Calculated properties

Crystal & Case & Theory & Remark & Result \\
\hline
the gas-phase reaction SeH(NEt2) → SeH(NHEt) + C2H4 & - & transition-state theory on r2SCAN-D4//PBE0-D3(BJ) & not checked against measurements & log10(k∞/s⁻¹) at 200 °C -13.6; log10(k∞/s⁻¹) at 300 °C -8.8; log10(k∞/s⁻¹) at 400 °C -5.4 \\
the reaction CpH* → (Cp)* + H* on Mo(110) & - & optB88-vdW//rev-vdW-DF2 & not checked against measurements & Δ$_{r}$E for separately adsorbed species -0.66 eV \\
low-density amorphous InGaZnO$_{4}$ (5.24 g/cm³) & Zn atom (bonded to 4 O; 3.36 Å from the defect) at interstitial H (charge -1; as H on metal; nearest metals In at 1.9 Å, In at 2.1 Å, Ga at 3.1 Å, Ga at 3.1 Å and Zn at 3.4 Å) & LAK on r2SCAN geometries & such values missed their lab check; a learned potential made the glass; usually not the lowest form at this charge & ⁶⁷Zn NMR quadrupolar coupling parameter C_Q 26.0 MHz \\
bare TiN(100) & reaction MoCl5 → MoCl4* + Cl* at a full inhibitor layer of trimethoxy(phenyl)silane (bound by SiPh(OMe)3 → SiC8H11O2* + CH3O*; 1.1 per nm²), 1.78 nm² cell, gas at 10 Pa & transition-state theory on rev-vdW-DF2//r2SCAN+rVV10 & not checked against measurements; its electronic state is in doubt; the product can fall back, so it assumes a further step that takes 1 s; with estimated vibrations & log₁₀ of the net reaction rate per surface site (s⁻¹) at 250 °C, side reactions ignored -3.4; log₁₀ of the net reaction rate per surface site (s⁻¹) at 400 °C, side reactions ignored -2.5; log₁₀ of the net reaction rate per surface site (s⁻¹) at 550 °C, side reactions ignored -2.0 \\
W(110) with a terrace F density of 3.5 per nm² & etch step *WF2 + *F → WF3(g) (the W is an adatom, and takes F from the terrace), 1.13 nm² cell & r2SCAN+rVV10 & not checked against measurements & reaction energy excluding product desorption 1.02 eV; reaction energy to the adsorbed product in its most stable configuration found 0.14 eV \\
dissociative electron ionisation of an isolated FeF(CO) molecule into FeF⁺, neutral CO and 2 outgoing electrons & - & B2GP-PLYP-D3(BJ)//ωB97X-D3(BJ) & not checked against measurements; spin-contaminated & E$_{th}$ (thermochemical, 0 K) 9.69 eV \\
Ag adatom on free-standing 1H-MoSe$_{2}$ monolayer with a Mo monovacancy & - & rev-vdW-DF2 on r2SCAN+rVV10 geometries & the same calculation in r2SCAN+rVV10 missed its lab check & binding energy at the global-minimum site with respect to the free atom, positive if bound 3.03 eV; ΔE at the most stable site, relative to an adatom on the defect-free sheet -2.34 eV \\
gas-phase dissociative ionization e⁻ + WCp(CO)(NO) → WCp(CO)⁺ + NO + 2 e⁻ & - & ωB97M-V//ωB97X-D3(BJ) & not checked against measurements; far from the other functionals; a ground state's spin is unsure & E$_{th}$ (thermochemical, 0 K) 10.07 eV \\
adsorbate-free Cu(100) surface & ordered monolayer of the carboxylic acid C9H18O2 (R-COOH → RCOO* + ½ H2, R = octyl), 5.26 molecules per nm², 2 per cell & r2SCAN+rVV10 on rev-vdW-DF2 geometries & not checked against measurements & monolayer formation energy per molecule from the uncoated substrate and the vapor (negative values favorable) -1.80 eV; substrate work function before coating 4.66 eV \\
Ir(111) surface with a 1/4 ML (2×2) oxygen overlayer in fcc hollow sites & N atom (bonded to 2 C and Sn; one of 2 alike) of intact adsorbed Sn(NMe2)4, coverage 0.98 per nm² & r2SCAN ΔSCF on r2SCAN+rVV10 geometries & not checked against measurements; partly dissociated, with a bond stretched by over 18% & N 1s binding energy shift with respect to N bound to 2 C and one Sn in gas-phase TDMASn after adding the work function of the adsorbate-free surface -0.43 eV; N 1s core-level shift in the initial-state approximation, referenced to N with 2 C and one Sn as bonded neighbors in gaseous Sn[N(CH3)2]4, with the pre-adsorption work function added 1.28 eV; final-state (screening) part of the N 1s shift (relative to N bonded to 2 C and Sn in gaseous Sn(NMe2)4, after adding the adsorbate-free surface's work function) -1.71 eV \\
gas-phase dissociative electron attachment e⁻ + SnMe3(GeH3) → SnMe2(GeH3) + CH3⁻ & - & ωB97M-V//ωB97X-D3(BJ) & not checked against measurements & E$_{th}$ (thermochemical, 0 K) 2.86 eV \\
the gas-phase ion-pair formation e⁻ + GeH2(PMe3) → GeH2⁻ + PMe3⁺ + e⁻ & - & r2SCAN-D4//ωB97X-D3(BJ) & not checked against measurements & E$_{th}$ (thermochemical, 0 K) 7.90 eV \\